Simulation summary

With DFT-PBEsol, we obtain for the ruthenium niobium oxide RuNbO₄ (Cmmm) (+2% biaxial strain in the (001) plane, other dimensions held) a theoretical band gap of 0.00 eV.

With DFT-r2SCAN, we obtain for Pb3S2Se (P2/m) a theoretical band gap of 0.45 eV.